{"compound": "RhMnTiHf", "system": "(110)-cut slab, about 9 Å thick", "method": "DFT (PBEsol)", "DOS within ~0.2 eV of EF [states/eV per atom]": 0.857, "spin polarisation of the electronic states near the Fermi level [%]": -51.63, "largest on-site spin moment [μ_B]": 1.835}
{"compound": "ordered In₀.₅Ga₀.₅As", "space_group": "I-42m, No. 121", "system": "neutral arsenic monovacancy (next to 1 Ga and 3 In), 32-atom cell, from the pure elements", "method": "WC", "remark": "doubtful: it includes the strain energy of another functional's geometry", "defect formation enthalpy ΔHf [eV]": 2.3}
{"compound": "ZnAgHf", "system": "(11-20)-cut slab, about 9 Å thick, with Mg for the outermost Ag", "method": "DFT (PBEsol)", "mean nearest-neighbour distance [Å]": 2.719, "separation of the outermost nuclei along the surface normal [Å]": 7.684, "distance from a substituent to the closest unsubstituted atom of the slab [Å]": 2.716}
{"compound": "Tl₂MgSiTeSe₃", "space_group": "Cm, No. 8", "method": "DFT (r2SCAN)", "isotropic aggregate VS [km s⁻¹]": 1.334, "θD from elastic constants [K]": 144.8}
{"compound": "Sn₆SiO₈", "space_group": "I-4m2, No. 119", "system": "rhenium replacing tin, 1 in 12", "method": "TASK", "net μ_spin per cell [μ_B]": 1, "largest on-site spin moment [μ_B]": 1.012}
{"compound": "CsCl-type CoSi", "space_group": "Pm-3m", "method": "DFT (r2SCAN)", "DOS within ~0.4 eV of EF [states/eV per atom]": 0.493, "spin polarisation of the electronic states near the Fermi level [%]": -63.56, "largest on-site spin moment [μ_B]": 0.966}
{"compound": "Cr₃B₄", "space_group": "Immm, No. 71", "measured": "band gap = 0 eV (metallic, no gap)", "method": "BEEF-vdW", "calculated Eg [eV]": 0.0}
{"compound": "RhLa₂Se(11-20)", "space_group": "R-3m, No. 166", "system": "6.2 Å film", "method": "DFT (r2SCAN)", "remark": "doubtful: the average over energy may be far from the value at the Fermi level itself, and can even change the other way", "DOS within ~0.2 eV of EF [states/eV per atom]": 0.743}
{"compound": "perovskite IrSrO₃(100)", "space_group": "Pnma, No. 62", "system": "8.4 Å film", "method": "hybrid DFT (HSE06)", "remark": "doubtful: it includes the strain energy of another functional's geometry", "γ_surf [J m-2]": 1.3}
{"compound": "Ga3Al2As5", "space_group": "I-4m2", "system": "Zn substituting for Ga (site 2 of 2), 1 in 9", "method": "DFT (PBEsol)", "substitution energy E_sub [eV]": 0.8}
{"compound": "silver nickelate", "space_group": "C2/m, No. 12", "method": "PBEsol+DMFT", "maximum long-time d-shell magnetic moment in the paramagnetic phase [μ_B]": 0.953, "maximum equal-time d-shell moment [μ_B]": 1.429, "quasiparticle mass renormalisation": 3.859}
{"compound": "AlZr₃N₂", "space_group": "P6₃/mmc, No. 194", "system": "oxygen replacing nitrogen, 1 in 12", "method": "DFT (LDA)", "DOS within ~0.4 eV of EF [states/eV per atom]": 0.422}
{"compound": "ordered Mg₀.₅Cd₀.₅B₂", "space_group": "Pmmm, No. 47", "method": "BLYP", "DOS within ~0.4 eV of EF [states/eV per atom]": 0.205}
{"compound": "Ag₆YMg₅(001)", "space_group": "P2/m, No. 10", "system": "7.1 Å film", "method": "r2SCAN+D3(BJ)+SOC", "γ_surf [J m-2]": 1.2}
{"compound": "CoRhSrSi₂", "space_group": "I-4m2, No. 119", "method": "DFT (PBEsol)", "DOS within ~0.4 eV of EF [states/eV per atom]": 0.449}
{"compound": "Al₂SbBi", "system": "(110)-cut slab, about 9 Å thick, with P for the outermost Bi", "method": "HISS", "conduction band minimum below the vacuum level [eV]": 4.0}